First-principles data

Formula  Space group  Case  Method  Remark  Result
Hf2W2N3  Imm2  -3% biaxial strain in the (010) plane  r²SCAN  doubtful  longest W–X distance (X = first-shell neighbor) 2.252 Å
W2O5  C2/c  -1% biaxial strain in the (001) plane  r²SCAN  -  longest W–X distance (X = first-shell neighbor) 2.097 Å; ε_⊥ (normal to the (001) plane) 1.120 %
MoW3S8  Imm2  -0.5% uniaxial strain along [100]  r²SCAN+D3(BJ)  -  longest W–X distance (X = first-shell neighbor) 2.407 Å; mean lateral strain ε_lat 0.090 %
TaWIr3Co3  Amm2  at 5 GPa  r²SCAN  -  longest W–X distance (X = first-shell neighbor) 2.749 Å; ΔV/V -1.627 %